{"formula": "tantalum iridium tetratelluride (TaIrTe4)", "case": "ultrathin sheet, +1% biaxial strain in its plane", "xc": "PET-OMat-S+D3(BJ) (machine-learned potential)", "strain energy per atom [meV/atom]": 2.011, "mean in-plane stress (σ_xx + σ_yy)/2 (negative in compression) [N/m]": 0.809}
{"formula": "rhombohedral GaIn2ScO6", "sg": "R3", "case": "-3% biaxial strain in the (0001) plane", "xc": "GGA-PBE", "remark": "doubtful", "strain energy per atom [meV/atom]": 24.25}
{"formula": "tetragonal AuMn3La2Si4", "sg": "P-4m2", "case": "+1% biaxial strain in the (001) plane", "xc": "PET-OMat-S (machine-learned potential)", "strain energy per atom [meV/atom]": 1.888, "direction-averaged in-plane stress σ_ip (positive for tension) [GPa]": 1.662}
{"formula": "cubic caesium tin bromide", "case": "+2% uniaxial strain along [110]", "xc": "PET-OMat-S (machine-learned potential)", "strain energy per atom [meV/atom]": 0.828, "uniaxial stress (+ tensile, − compressive) [GPa]": 0.327}
{"formula": "trigonal K1.5Na0.5CrO4", "case": "-2% biaxial strain in the (10-10) plane", "xc": "CHGNet 0.3.0 (machine-learned potential)", "strain energy per atom [meV/atom]": 1.692, "direction-averaged in-plane stress σ_ip (positive for tension) [GPa]": -0.844}
{"formula": "titanium(IV) oxide-B", "case": "-3% uniaxial strain along [010]", "xc": "PET-OMat-S (machine-learned potential)", "strain energy per atom [meV/atom]": 7.992, "uniaxial stress (+ tensile, − compressive) [GPa]": -6.854}
{"formula": "33R-carborundum", "case": "-3% uniaxial strain along [1-100]", "xc": "EDIP (force field)", "strain energy per atom [meV/atom]": 11.53, "uniaxial stress (+ tensile, − compressive) [GPa]": -11.84}
{"formula": "chalcostibite copper antimony disulphide", "sg": "Pnma", "case": "+0.8% biaxial strain in the (001) plane", "xc": "MACE-MPA-0+D3(BJ) (machine-learned potential)", "strain energy per atom [meV/atom]": 0.634, "direction-averaged in-plane stress σ_ip (positive for tension) [GPa]": 0.624}